Computed values

| Crystal | Symmetry | Case | Theory | Result |
|---|---|---|---|---|
| tetragonal Si5Ta3 | #123 | - | PW91 | density of states within about 0.2 eV of the Fermi level 0.770 states/eV per atom |
| hexagonal NbTaTe4 | #187 | +2% biaxial (0001) strain at constant perpendicular cell length | rev-vdW-DF2 | density of states within about 0.2 eV of the Fermi level 1.005 states/eV per atom; mean in-plane stress, positive in tension 2.362 GPa |
| hexagonal HfLu | #187 | - | PBE | density of states within about 0.2 eV of the Fermi level 1.264 states/eV per atom; mean Fermi velocity 2.798 10⁵ m/s |
| trigonal GaIn2Sb3 | #156 | ε = -3% along [0001], all other strain components zero | PBEsol | density of states within about 0.2 eV of the Fermi level 0.037 states/eV per atom; energy relative to the unstrained cell 8.417 meV/atom; uniaxial stress, positive in tension -2.711 GPa |